{"formula": "tetragonal LaVO₄", "sg": "I4₁/amd", "case": "neutral vacant O site", "xc": "r2SCAN with the RPA's correction", "energy of a vacancy of O with the RPA's correction [eV]": 5.44}
{"formula": "TiGeO3", "sg": "R-3", "case": "(0001) surface", "xc": "r2SCAN+rVV10", "semilocal electron affinity [eV]": 4.12, "semilocal ionisation energy [eV]": 5.43}
{"formula": "WRh₂Zn (001)", "sg": "P4/mmm", "xc": "the study of adsorption in HSE06+D4 (starting from r2SCAN's structures)", "adsorption energy of H by HSE06+D4 [eV]": -0.63, "adsorption energy of CO by HSE06+D4 [eV]": -1.83, "adsorption energy of H less that of CO by HSE06+D4 [eV]": 1.21}
{"formula": "La₃YO₆", "sg": "Ia3̄", "xc": "HSE06 hybrid DFT", "formation energy [eV/atom]": -3.56}